DFT results

PBEsol+DMFT predicts that a neutral vacant O site (site 1 of 4) in tavorite-type LiNiSO₄F (32 atoms/cell) has a largest lasting moment of a d shell in the paramagnet of 1.905 μB and a largest instantaneous moment of a d shell of 1.931 μB.
PBEsol+DMFT gives a neutral vacant Pt site (next to 10 Ni and 2 Pt) in Pt-Ni compound Pt₃Ni₅ in Cmmm, #65 (32 atoms/cell) a largest lasting moment of a d shell in the paramagnet of 0.438 μB and a largest instantaneous moment of a d shell of 1.069 μB.
PBEsol+DMFT predicts that VWGeSi₃ in P4mm, #99 has a largest lasting moment of a d shell in the paramagnet of 0.145 μB and a largest instantaneous moment of a d shell of 1.817 μB.
PBEsol+DMFT predicts that the (001) surface of Fe-Pt-Pd compound Fe₄Pt₃Pd₂ in C2/m, #12 (7.7 Å slab) has a largest lasting moment of a d shell in the paramagnet of 2.992 μB and a largest instantaneous moment of a d shell of 3.104 μB.
PBEsol+DMFT gives SrLaCoH6 in F-43m a largest lasting moment of a d shell in the paramagnet of 0.567 μB and a largest instantaneous moment of a d shell of 1.365 μB.
PBEsol+DMFT predicts that Ba2TiNbO6 in P4/mmm has a largest lasting moment of a d shell in the paramagnet of 0.181 μB, a largest instantaneous moment of a d shell of 1.469 μB and a mass enhancement of the quasiparticles of 1.218.
PBEsol+DMFT gives Ni replacing Cu in chalcopyrite CuBS₂ (1 of 8 replaced) a largest lasting moment of a d shell in the paramagnet of 0.900 μB and a largest instantaneous moment of a d shell of 1.044 μB.
PBEsol+DMFT gives neutral antisite Co on the Si sublattice in GdCo₂Si₂ (gadolinium cobalt silicide) in I4/mmm, #139 (40 atoms/cell) a largest lasting moment of a d shell in the paramagnet of 0.342 μB and a largest instantaneous moment of a d shell of 1.498 μB.
PBEsol+DMFT gives a neutral Al vacancy (10-fold site) in CaFe4Al8 in I4/mmm (26-atom cell) a largest lasting moment of a d shell in the paramagnet of 1.276 μB and a largest instantaneous moment of a d shell of 2.065 μB.
PBEsol+DMFT predicts that the (100) surface of Fe-Co compound Fe₅Co₄ in I4/mmm, #139 (8.4 Å slab) has a largest lasting moment of a d shell in the paramagnet of 2.711 μB and a largest instantaneous moment of a d shell of 2.879 μB.
PBEsol+DMFT gives the Fe-Co-Pt compound Fe₃Co₃Pt in I4mm, #107 (remark: doubtful: the cells may differ in a second way, such as a distortion that only some of them made, so their differences needn't come from the stated change) a largest lasting moment of a d shell in the paramagnet of 2.517 μB and a largest instantaneous moment of a d shell of 2.763 μB.
PBEsol+DMFT predicts that a neutral vacant S site in V₂CS in R3̄m, #166 (28 atoms/cell) has a largest lasting moment of a d shell in the paramagnet of 0.217 μB and a largest instantaneous moment of a d shell of 1.811 μB.